DFT-r2SCAN run on CdZr3 (Pm-3m, cubic) finished: density = 7.27 g/cm³, energy above competing phases = 18 meV/atom, cohesive energy = 4.61 eV/atom, states at Fermi level = 0.74 per eV per atom
r²SCAN+rVV10 run on CsPbAs (C2/m) finished: density = 5.87 g/cm³, energy above competing phases = 44 meV/atom, cohesive energy = 2.77 eV/atom
r²SCAN+rVV10 run on BC8N (P3m1, trigonal) finished: density = 2.31 g/cm³, energy above competing phases = 2 meV/atom, cohesive energy = 7.56 eV/atom, states at Fermi level = 0.01 per eV per atom
DFT-r2SCAN run on tetragonal CrRbF3 perovskite (I4/mcm, tetragonal) finished: density = 4.23 g/cm³, cohesive energy = 4.26 eV/atom
DFT-r2SCAN run on Sn2Lu3Li3Ge (P-62m, hexagonal), ISPIN = 1 finished: density = 7.32 g/cm³, cohesive energy = 3.79 eV/atom, states at Fermi level = 0.03 per eV per atom
r²SCAN+U run on manganous sulfate (I41/amd, tetragonal) finished: density = 3.76 g/cm³, energy above competing phases = 45 meV/atom [measured: MnSO4 (α, Cmcm): density = 3.46 g/cm³ (X-ray density, from lattice constants)]
DFT-PBE run on ordered AgBi3Te2.5S2.5 (Pm, monoclinic) finished: density = 6.90 g/cm³, cohesive energy = 2.88 eV/atom
r²SCAN+rVV10 run on BiPb3TlO5 (P4/nmm, tetragonal) finished: density = 9.34 g/cm³, energy above competing phases = 37 meV/atom, cohesive energy = 4.02 eV/atom
DFT-r2SCAN run on LiBe2(BO3)F2 (C2) finished: density = 2.11 g/cm³, energy above competing phases = 46 meV/atom, cohesive energy = 5.85 eV/atom
DFT-r2SCAN run on ReV5N4 (P-6m2, hexagonal) finished: density = 8.52 g/cm³, energy above competing phases = 113 meV/atom, cohesive energy = 6.06 eV/atom, states at Fermi level = 0.32 per eV per atom
r²SCAN+rVV10 run on MgIn2Te4 (R-3m) finished: density = 5.34 g/cm³, energy above competing phases = 9 meV/atom, cohesive energy = 3.04 eV/atom [measured: MgIn2Te4 (β-Cu2HgI4 type, I-42m): density = 5.39 g/cm³]
DFT-r2SCAN run on permanganate of potash (I41/a, tetragonal) finished: density = 2.77 g/cm³, energy above competing phases = 13 meV/atom, cohesive energy = 4.13 eV/atom [measured: KMnO4 (Pnma): cohesive energy = 2203.8 kJ/mol (enthalpy of atomisation at 298 K); KMnO4 (orthorhombic, H0_2, Pnma): density = 2.703 g/cm³]
DFT-r2SCAN run on NbTiAs (P4/nmm, tetragonal) finished: density = 7.36 g/cm³, energy above competing phases = 96 meV/atom, cohesive energy = 5.38 eV/atom, states at Fermi level = 0.60 per eV per atom
DFT-r2SCAN run on UCaF6 (P-6, hexagonal) finished: density = 5.67 g/cm³, cohesive energy = 5.72 eV/atom
r²SCAN+U run on ReCrO4 (I41md, tetragonal) finished: density = 7.98 g/cm³, energy above competing phases = 42 meV/atom, states at Fermi level = 0.15 per eV per atom
r²SCAN+rVV10 run on RuRb2Br4F2 (I4/mmm, tetragonal) finished: density = 4.15 g/cm³, energy above competing phases = 29 meV/atom, cohesive energy = 3.41 eV/atom